Calculated properties

| Crystal | Space group | Functional | Remark | E − E(I4/mcm) [meV/atom] |
|---|---|---|---|---|
| tetragonal SrNbO3 | No. 127 | mBEEF | doubtful: it includes the strain energy of another functional's geometry | -3.85 |